compound; space group; theory; ε(0)
tetragonal MgHgZn₂Se₄; I-42m, #121; r2SCAN and r2SCAN+rVV10; 10.7
orthorhombic YMoB₄; Pbam, #55; DFT (r2SCAN); 35.9
orthorhombic LuY₇O₁₂; I2₁2₁2₁, #24; DFT (r2SCAN); 12.8
triclinic Ag₃Mn(PO₄)₂; P-1, #2; r2SCAN+U and HSE06; 11.6
cubic Ca₂AuAs; Fm-3m, #225; DFT (r2SCAN); 49.6
tetragonal LaAg₂BiO₂S₂; P4mm, #99; DFT (r2SCAN); 90.6
rhombohedral LaSb₅O₁₂; R-3m, #166; DFT (r2SCAN); 12.1
Ba2ZrMoO6; I4/mmm; r2SCAN+U and HSE06; 32.8
monoclinic Ba₃Ga₁₀GeO₂₀; C2/m, #12; DFT (r2SCAN); 12.7
CrH2P3O10; P21/c; r2SCAN+U and HSE06; 4.9
tetragonal Sr₂ZnMoO₆; I4/m, #87; DFT (r2SCAN); 34.5
monoclinic Ba₄La₂RuSbO₁₂; C2/m, #12; r2SCAN and HSE06; 25.1